Computed values

## SnAu4MgSc2 in R-3m, 119Sn nuclear gamma resonance (NGR) spectrum
r²SCAN results
δ_IS (Sn, rel. to CaSnO3 or SnO2): 1.84 mm/s
Sn quadrupole splitting: -0.24 mm/s
EFG V_zz (Sn): 2.87 ×10²¹ V/m²
Sn quadrupolar asymmetry parameter η_Q: 0.00

## Ti4CaTe8 in R-3m
r2SCAN+rVV10 results
mean Bader atomic volume of calcium: 14.3 Å³
mean Bader atomic volume of titanium: 11.3 Å³
mean Bader atomic volume of tellurium: 40.6 Å³

## InBiCaCl6 in P-31c
r2SCAN+rVV10 results
hole effective mass in the ab plane: 1.7 mₑ
hole effective mass along c: 2.0 mₑ

## La2Ru5B4 in Fmmm
r²SCAN results
interband ε_2 at 0.5 eV: 79
interband ε_2 at 0.75 eV: 69
interband ε_2 at 1 eV: 38
interband ε_2 at 1.25 eV: 22
interband ε_2 at 1.5 eV: 16
interband ε_2 at 2 eV: 14

## AuAgSb in F-43m
r²SCAN results
ω_p: 6.21 eV
Fermi velocity v_F (rms): 10.1 ×10⁵ m/s
product of resistivity and mean free path: 13.0 ×10⁻¹⁶ Ω m²

## RuV2Ti2 in I4/mmm
r²SCAN results
Re ε_r at 633 nm wavelength: 8.2
ε_2 at 633 nm: 29

## Al3Ru4B2 in P4/mmm
r²SCAN results
Re ε_r at 633 nm wavelength: 6.2
ε_2 at 633 nm: 16

## SrAg2GeSe2S2 in C2
r²SCAN results
EFG V_zz (Ge): 1.65 ×10²¹ V/m²
Ge quadrupolar asymmetry parameter η_Q: 0.44
magnitude of C_Q(Ge): 7.82 MHz
max. NQR freq. (Ge): 1.28 MHz
EFG V_zz (Se): 28.7 ×10²¹ V/m²
Se quadrupolar asymmetry parameter η_Q: 0.58

## Pt2Ni5Fe2 in C2/m
r²SCAN results
g(E_F): 0.75 per eV per atom

## LaSr8 in I4/mmm
r²SCAN results
ω_p: 1.77 eV
Fermi velocity v_F (rms): 2.62 ×10⁵ m/s
product of resistivity and mean free path: 48.7 ×10⁻¹⁶ Ω m²
plasma frequency along the direction where it is lowest: 1.74 eV
highest plasma frequency ω_p in any direction: 1.83 eV
ρλ along the most favorable axis: 44.2 ×10⁻¹⁶ Ω m²

## Pd2Mg3Ca in P6/mmm
r²SCAN results
magnitude of C_Q(Mg): 10.8 MHz
max. NQR freq. (Mg): 3.23 MHz
EFG V_zz (Pd): 3.60 ×10²¹ V/m²
Pd quadrupolar asymmetry parameter η_Q: 0.00
magnitude of C_Q(Pd): 57.5 MHz
max. NQR freq. (Pd): 17.2 MHz

## Y2Th in R-3m
r²SCAN results
energy width ΔE of the hyperbolic window: 0.00 eV
mean imaginary part of the interband dielectric function from 800 to 2500 nm: 45